polar orthorhombic (Pca21) ZrO2 with Zn on 3.12% of the cation sites and compensating vacancies on 1.56% of the O sites, (111) film at +2% biaxial strain, one quasi-random Zr31ZnO63 cell, uniform polarization reversal through the tetragonal structure by r²SCAN+rVV10 => transition-state cell volume normalised by the number of cation sites 34.50 Å³, computed band gap (at the transition state) 4.22 eV
Ru_6 on single-layer MoTe2 by r²SCAN+rVV10 (remark: this method missed its lab check; reactions weren't searched for, so a lower one may exist) => energy of the surface-bond-breaking configuration relative to the lowest-energy intact configuration -10.82 eV
4H-SiC (P6_3mc), Sc at the Si position complexed with a F interstitial (Sc_Si–F_i), 4H polytype, charge +1, spin 1/2, on the quasi-cubic site of Si, about Cs symmetry, nucleus: Sc with 1 F at 1.88 Å, 4 C at 2.06 to 2.20 Å and 3 Si at 2.60 Å, part of the defect, 2.17 Å from the atom with the most spin by r²SCAN on HSE06 geometries (remark: transition-metal guests' couplings missed their lab check) => ⁴⁵Sc isotropic hfc constant 36.8 MHz, (A∥ − a_iso)/2 for the ⁴⁵Sc nucleus 27.8 MHz
amorphous oxide of In and Ga in the atomic ratio 1:1, O atom (bonded to 3 In and 1 Ga; 3.23 Å from the defect) at an O vacancy holding one H (charge +1; as H on metal; the missing O was bonded to 2 In and 2 Ga; nearest metals Ga at 1.6 Å, In at 2.2 Å, In at 2.3 Å, Ga at 2.6 Å and Ga at 3.6 Å) by DFT (r2SCAN) (remark: such values missed their lab check; a learned potential made the glass) => nuclear quadrupole coupling constant C_Q of ¹⁷O -2.60 MHz, quadrupolar asymmetry parameter ηQ 0.75
hexagonal AlTi2N (P6_3/mmc), one B atom captured by the Ti monovacancy, B next to 4 Al and 5 Ti, one Al atom moved from its own site to a site of Ti, including the vacancy's formation, B taken from α-rhombohedral B, removed Ti referred to the pure element by DFT (r2SCAN) (remark: not checked against measurements) => heat of solution without zero-point correction 4.21 eV
rutile SnO2, Hg at the Sn position (Hg_Sn), charge 0, spin 1, about D2h symmetry, nucleus: Sn with 6 O at 2.04 to 2.07 Å, 3.23 Å from the atom with the most spin, mean of 2 alike by DD-PBE0 on HSE06 geometries (remark: the isotropic part lacks core polarization) => isotropic component of the tin-119 hyperfine tensor 128 MHz, axial component b of the tin-119 hyperfine tensor (A∥ = A_iso + 2b) -1.43 MHz
vapor-phase abstraction reaction of AlH(CH3)2 with fluorine atoms producing Al(CH3)2 and HF by ωB97X-D3(BJ) => first reactant's reacting Al–H bond length 1.59 angstrom, Mayer's bond order for the reacting aluminum-hydrogen bond in the first-listed reactant 0.94, Hirshfeld charge q_Al in reactant 1 0.55 e
monoclinic HfO2 (P21/c), C on O's site next to Zr on Hf's site, charge +3, spin 1/2, on the O site with 3 Hf at a mean 2.08 Å, about C1 symmetry, nucleus: C with 2 O at 1.38 to 1.40 Å, 2 Hf at 2.31 to 2.45 Å and 1 Zr at 2.63 Å, part of the defect and with the most spin by DD-PBE0 on HSE06 geometries => A_iso(¹³C) 92.5 MHz, dipolar part of the ¹³C hyperfine interaction, (A∥ − A_iso)/2 59.3 MHz, local spin population from Voronoi analysis 0.542 electrons
O2* dissociation to 2 O* on Ir(211) + 1.6 MeCp/nm², surface cell area 1.82 nm² by RPBE//rev-vdW-DF2 (remark: no saddle was found on the path) => peak energy of the proposed pathway relative to the adsorbed products at infinite separation 2.54 eV
bare amorphous Al2O3 substrate, F atom (bonded to Al of the surface) of reacted WF6 (split into F5W (on Al and O) and F (on Al)), surface coverage 0.90 nm⁻² by r²SCAN+rVV10 (remark: one small patch, and a learned potential made the glass; other products may be lower) => bond length between adsorbate F and surface Al 1.71 angstrom, vertical offset Δz from the highest non-H atom of the pre-adsorption surface -0.3 angstrom
tetragonal HfSiO4 (I4_1/amd), F at the O position complexed with Si on the Hf site (F_O–Si_Hf), ground-state configuration in each charge state by DD-r²SCAN (remark: not checked against measurements) => lowest diagonal component of the elastic dipole tensor in its principal axes, for charge state +1 and a Fermi level at the valence band edge (positive if it swells the crystal) -22.6 eV, median eigenvalue of Pij for q = +1 and EF = Ev (positive = lattice expansion) -8.8 eV, maximum eigenvalue of the elastic dipole tensor Pij for q = +1 and EF = E_VBM (positive = expansive) 7.3 eV
SiH2CH3/CH2CHCH2-covered δ-Ni2Si(100) (b < a < c, Ni-terminated, 2.9 CH2CHCH2/nm²), surface cell area 1.05 nm² by rev-vdW-DF2 (remark: the layer rearranges into a higher form than its reference, and a lower one may exist) => closest Si(ads)–Ni(surf) contact 2.25 angstrom, closest H(ads)–Ni(surf) contact 1.62 angstrom, C-H bond length of the adsorbed species 1.10 angstrom, C-Si bond length of the adsorbed species 1.89 angstrom, length of the longest Si-H bond within the adsorbed species 1.69 angstrom